## 4H-SiC in P63mc, Re on Si's site, 4H polytype, charge +2, spin 1/2, on the quasi-cubic site of Si, about C1 symmetry
DD-PBE0 on HSE06 geometries results
spin population summed over all C atoms: 0.15 electrons
spin population summed over all Re atoms: 0.67 electrons
spin population summed over all Si atoms: 0.18 electrons